Simulation summary

[r²SCAN] ordered W0.25Mo0.75Ru3 (space group P-6m2), point defect W_Ru^{×} (next to 2 Mo, 8 Ru and 2 W), 48-atom supercell: mean outward shift of the defect site's first shell of neighbours = 0.024 Å, largest shift of a host atom = 0.112 Å
[GGA-PBEsol] Ta3NbCo12 (space group P-6m2), neutral Ta vacancy (site 2 of 2), 48-atom cell: mean outward shift of the defect site's first shell of neighbours = -0.085 Å, largest shift of a host atom = 0.121 Å
[r²SCAN] ordered Hf0.2Ti0.8C (space group R-3m), point defect V_Ti^{×} (site 2 of 2), 40-atom supercell: mean outward shift of the defect site's first shell of neighbours = 0.067 Å, largest shift of a host atom = 0.068 Å
[r²SCAN] ordered Ga0.25Al0.75As (space group I-42m), point defect V_As^{×}, 32-atom supercell: mean outward shift of the defect site's first shell of neighbours = -0.183 Å, largest shift of a host atom = 0.260 Å
[GGA-PBEsol] MgAgCl3 (space group P21/m), neutral Ag vacancy, 40-atom cell: mean outward shift of the defect site's first shell of neighbours = 0.065 Å, largest shift of a host atom = 0.484 Å
[GGA-PBEsol] Ti3MnRh4 (space group P4/mmm), point defect V_Ti^{×} (next to 8 Rh and 6 Ti), 32-atom supercell (remark: not the ground state): mean outward shift of the defect site's first shell of neighbours = -0.037 Å, largest shift of a host atom = 0.196 Å
[r²SCAN] AgHgF6 (space group P-1), point defect V_Hg^{×}, 32-atom supercell: mean outward shift of the defect site's first shell of neighbours = 0.247 Å, largest shift of a host atom = 0.666 Å
[r²SCAN] La9In3C2 (space group P-3m1), point defect V_La^{×} (14-fold site), 28-atom supercell: mean outward shift of the defect site's first shell of neighbours = 0.137 Å, largest shift of a host atom = 0.394 Å
[r²SCAN] ScAl2P3 (space group P-6m2), neutral Al vacancy, 24-atom cell: mean outward shift of the defect site's first shell of neighbours = -0.010 Å, largest shift of a host atom = 0.192 Å
[r²SCAN] La2Cu3GaGe4 (space group P-4m2), neutral Ga-on-Ge antisite (site 2 of 3), 30-atom cell: mean outward shift of the defect site's first shell of neighbours = 0.001 Å, largest shift of a host atom = 0.051 Å
[r²SCAN] NbW6Mo (space group P4/mmm), point defect Mo_W^{×} (site 3 of 3), 32-atom supercell: mean outward shift of the defect site's first shell of neighbours = -0.003 Å, largest shift of a host atom = 0.007 Å
[r²SCAN] Rh2AgZn3 (space group P4/mmm), point defect Ag_Rh^{×}, 24-atom supercell: mean outward shift of the defect site's first shell of neighbours = 0.035 Å, largest shift of a host atom = 0.074 Å
[HSE] K3BiO4 (space group P-1), point defect V_K^{×} (site 1 of 3), 32-atom supercell: mean outward shift of the defect site's first shell of neighbours = 0.159 Å, largest shift of a host atom = 0.434 Å
[r2SCAN+D3(BJ)] In5Ga3Se5S3 (space group P3m1), point defect S_Ga^{×} (site 3 of 3), 48-atom supercell: mean outward shift of the defect site's first shell of neighbours = 0.227 Å, largest shift of a host atom = 0.502 Å
[r2SCAN+rVV10] SnGe4S4Se (space group Cm), point defect V_S^{×} (site 4 of 4), 30-atom supercell: mean outward shift of the defect site's first shell of neighbours = 0.046 Å, largest shift of a host atom = 0.623 Å
[r²SCAN] ScNiAlO4 (space group Imma), neutral Al vacancy, 28-atom cell (remark: not the ground state): mean outward shift of the defect site's first shell of neighbours = 0.270 Å, largest shift of a host atom = 0.332 Å
[r²SCAN] Ga5N3P2 (space group R3m), neutral Ga vacancy (site 2 of 5), 30-atom cell: mean outward shift of the defect site's first shell of neighbours = 0.363 Å, largest shift of a host atom = 0.421 Å
[GGA-PBEsol] WFeIr6 (space group P4/mmm), point defect V_W^{×}, 32-atom supercell: mean outward shift of the defect site's first shell of neighbours = 0.001 Å, largest shift of a host atom = 0.032 Å
[r²SCAN] Y3Ir7Ni2 (space group C2/m), neutral Y vacancy (20-fold site), 36-atom cell: mean outward shift of the defect site's first shell of neighbours = -0.028 Å, largest shift of a host atom = 0.166 Å
[GGA-PBEsol] Zr2IrCo3 (space group R-3m), point defect V_Ir^{×}, 24-atom supercell: mean outward shift of the defect site's first shell of neighbours = -0.032 Å, largest shift of a host atom = 0.049 Å
[GGA-PBEsol] Li14MnCuO9 (space group P3), point defect V_Li^{×} (site 4 of 6), 25-atom supercell (remark: doubtful: the result may have an error that comes from the set-up or the analysis): mean outward shift of the defect site's first shell of neighbours = -0.112 Å
[GGA-PBEsol] Ag3CuCo2Sn2 (space group R-3m), point defect V_Sn^{×}, 32-atom supercell: mean outward shift of the defect site's first shell of neighbours = -0.082 Å, largest shift of a host atom = 0.407 Å
[r²SCAN] Sr2Au3Ga (space group Pmm2), neutral Au vacancy (next to 1 Au and 2 Ga), 24-atom cell: mean outward shift of the defect site's first shell of neighbours = 0.004 Å, largest shift of a host atom = 0.054 Å
[r²SCAN] Sc3Ge4 (space group Cmcm), point defect V_Ge^{×} (next to 3 Ge and 6 Sc), 42-atom supercell: mean outward shift of the defect site's first shell of neighbours = -0.155 Å, largest shift of a host atom = 0.765 Å